LDA run on TiVP2S6, sheet, -1.6% biaxial strain in its plane finished: density of states within about 0.2 eV of the Fermi level = 0.340 states/eV per atom, spin polarisation near the Fermi level = -94.29 %, largest spin moment on one atom = 1.255 μB, energy relative to the unstrained cell = 4.534 meV/atom, mean in-plane stress, positive in tension = -1.512 N/m
r²SCAN+rVV10 run on NbSiCSn (R3m) finished: density of states within about 0.2 eV of the Fermi level = 0.538 states/eV per atom, mean Fermi velocity = 4.749 10⁵ m/s
PBE run on tetragonal TiHfCN (#123), +2% biaxial strain parallel to (001) finished: density of states within about 0.2 eV of the Fermi level = 0.320 states/eV per atom, mean Fermi velocity = 6.280 10⁵ m/s, energy relative to the unstrained cell = 14.59 meV/atom, mean in-plane stress, positive in tension = 10.05 GPa
SCAN run on hexagonal FeBNP (#187) (remark: not the ground state) finished: density of states within about 0.2 eV of the Fermi level = 0.447 states/eV per atom, mean Fermi velocity = 3.974 10⁵ m/s, spin polarisation near the Fermi level = -49.79 %, largest spin moment on one atom = 3.102 μB